PBEsol+D3(BJ) gives Ga4PBi3 (P-43m) a calculated band gap of 0.00 eV. r²SCAN predicts that TaNiO4 (I4_1md) has a calculated band gap of 0.83 eV. r²SCAN-L gives Au5Hf3 (P4/mmm) a calculated band gap of 0.00 eV. PBEsol+DMFT predicts that a (010)-oriented SnNiSb surface (Pmn2_1) (10.9 Å thick film) has a calculated band gap of 0.00 eV. HSE06 gives Fr5Br2I3 (C2/m) a calculated band gap of 4.48 eV. PBEsol predicts that LiC2HO2 (P-1) has a calculated band gap of 3.14 eV. HSE06 predicts that a (10-11)-oriented W3V2Ti2 surface (R-3m) (3.7 Å thick film) has a calculated band gap of 0.00 eV. HSE06 gives a (010)-oriented NiFe5 surface (C2/m) (10.9 Å thick film) (remark: not the ground state) a calculated band gap of 0.00 eV. PBEsol gives Ni2TaP2 (P-3m1) a calculated band gap of 0.00 eV. HSEsol predicts that a (001)-oriented VNbSi surface (Pnma) (7.9 Å thick film) has a calculated band gap of 0.00 eV. HSE06 predicts that a (11-20)-oriented SnPdAg2 surface (P-6m2) (7.5 Å thick film) has a calculated band gap of 0.00 eV. SCAN predicts that AlB2-type VB2 (P6/mmm) has a calculated band gap of 0.00 eV. Measurements on VB2 (P6/mmm) find a band gap of 0 eV (a metal, no gap). LDA predicts that CoSBr (C2/m) has a calculated band gap of 0.28 eV. HSE06 predicts that CdCN2 (R-3m) has a calculated band gap of 3.65 eV. r²SCAN predicts that NiFe3Co4 (P-4m2) has a calculated band gap of 0.00 eV. WC gives PdSeS (P2_13) a calculated band gap of 0.00 eV. Experimentally, PdSeS (PdS2 type) has a band gap of 0.65 eV. rev-vdW-DF2 gives a (11-20)-oriented AgCo surface (P3m1) (8.1 Å thick film) a calculated band gap of 0.00 eV. HSE06 gives BiAlRbH (P3m1) a calculated band gap of 1.22 eV. mBJ predicts that Na5AsO4Te (P4/nmm) has a calculated band gap of 5.28 eV. N12-SX predicts that Mg2GeO4 (Cmc2_1) has a calculated band gap of 5.70 eV. Experiment gives Mg2GeO4 (spinel, Fd-3m) an optical gap of 5.1 eV (film, spectroscopic ellipsometry). r²SCAN+D3(BJ)-ATM predicts that a (010)-oriented Au4PdSc surface (C2/m) (12.9 Å thick film) has a calculated band gap of 0.00 eV. HSE06 gives the (0001) surface of IrPt3Sb8 (R-3) (11.2 Å film) a calculated band gap of 0.00 eV. LAK predicts that a film with its surfaces parallel to the (110) planes of SnSe (roughly 8 angstroms thick) has a calculated band gap of 0.98 eV. vdW-DF-C09 gives a (11-20)-oriented Ni5Pd surface (P-6m2) (5.1 Å thick film) a calculated band gap of 0.00 eV.